Simulation summary

r2SCAN predicts that Sc2Ti3N4 (No. 164) (+1% (0001) biaxial strain) has a calculated band gap Eg of 0.00 eV.

PBEsol predicts that Nb3Ru5Cu4 (No. 47) has a calculated band gap Eg of 0.00 eV.

DD-RSH-CAM predicts that C5N4 (No. 161) ([1-100]–[11-20] shear strain: +2.25%) has a calculated band gap Eg of 10.25 eV.

PBEsol gives CeBiTe (P4/nmm) (-3% biaxial strain in the (100) plane) a calculated band gap Eg of 0.00 eV.